DFT results

Sc$_3$Pt$_2$, film, in (10$\bar{1}$0) orientation,, about 12 Å thick, with Ni for the outermost Pt / DFT (r2SCAN) / density of states within about 0.2 eV of the Fermi level: 0.800 states/eV per atom
MoRuNi, (010) film, about 8 Å thick (on the ordered crystal's own axes), with Co for the outermost Ni / DFT (LDA) / density of states within about 0.2 eV of the Fermi level: 1.157 states/eV per atom / spin polarisation near the Fermi level: -14.57 % / largest spin moment on one atom: 1.056 μB
Ti$_3$WRu$_2$ (110) in P4/mmm, tetragonal, 8.7 Å film / optB86b-vdW / density of states within about 0.2 eV of the Fermi level: 1.049 states/eV per atom
BaAg4Sb2 in P42/mnm, (100) surface, 12.7 Å film / WC / density of states within about 0.2 eV of the Fermi level: 0.284 states/eV per atom
WFePt2 in P4/mmm / DFT (PBEsol) / density of states within about 0.2 eV of the Fermi level: 0.574 states/eV per atom / mean Fermi velocity: 4.676 10⁵ m/s / spin polarisation near the Fermi level: -33.18 % / shear modulus (Hill average): 141.0 GPa / Young's modulus (Hill average): 359.6 GPa / elastic constant C11: 549.3 GPa
Mg$_7$In$_2$ in P$\bar{3}$1m, trigonal / PBEsol+D3(BJ) (remark: doubtful) / density of states within about 0.2 eV of the Fermi level: 0.327 states/eV per atom
Ca3Mg4 in P63/m, (0001) surface, 10.9 Å film / rMS-RPBEl (remark: doubtful) / density of states within about 0.2 eV of the Fermi level: 0.846 states/eV per atom
VW, film, in (001) orientation,, about 9 Å thick ({110} on the underlying cubic axes), with Ti for the outermost V / MS-PBEl / density of states within about 0.2 eV of the Fermi level: 1.031 states/eV per atom